Calculated properties

HSE06 predicts that ordered K0.5Na0.5CsSe (P4mm) has a calculated direct band gap of 2.306 eV and a median energy of optical excitations of 5.926 eV. In the lab, ZnO (P63mc) shows a band gap of 3.2 eV (300 K). DD-RSH-CAM gives B1 ZnO a calculated direct band gap of 4.613 eV. HSE06 predicts that ordered Sn0.5Ge0.5 (C2/m) (at 4 GPa) has a calculated direct band gap of 0.421 eV. WC gives MgScNO (P4/mmm) (+2.4% uniaxial strain along [001], other dimensions held) a calculated direct band gap of 0.813 eV.